Calculations on chalcopyrite LiInTe2 (space group I-42d) with r2SCAN and r2SCAN+rVV10 yield a highest polar longitudinal frequency of 334 cm-1.

Calculations on potassium azidotetrazolate (space group P21/c, monoclinic) with r2SCAN yield a highest polar longitudinal frequency of 2276 cm-1.

Calculations on Cs2MnF5 (space group P4/mmm) with r2SCAN+U and HSE06 yield a highest polar longitudinal frequency of 600 cm-1.

With r2SCAN, we obtain for LiTaO2 (space group P63/mmc) a highest polar longitudinal frequency of 720 cm-1.

With r2SCAN, we obtain for TbCOB (space group Cm, monoclinic) a highest polar longitudinal frequency of 1363 cm-1.

Calculations on KLiYF5 (space group P21/c) with r2SCAN yield a highest polar longitudinal frequency of 576 cm-1.

Calculations on SrMg2VF8 (space group Cmmm) with r2SCAN+U and HSE06 yield a highest polar longitudinal frequency of 622 cm-1.

Calculations on ZrTeS2 (space group P21/m, monoclinic) with r2SCAN and r2SCAN+rVV10 yield a highest polar longitudinal frequency of 365 cm-1.

Calculations on In2SrBa2O6 (space group I4/mmm, tetragonal) with r2SCAN yield a highest polar longitudinal frequency of 635 cm-1.

With r2SCAN, we obtain for sodium orthotitanate (space group P-1, triclinic) a highest polar longitudinal frequency of 811 cm-1.

With r2SCAN and r2SCAN+rVV10, we obtain for InYSe3 (space group P3m1, trigonal) a highest polar longitudinal frequency of 266 cm-1.

Calculations on AlNaSi2O6 jadeite with r2SCAN yield a highest polar longitudinal frequency of 1185 cm-1.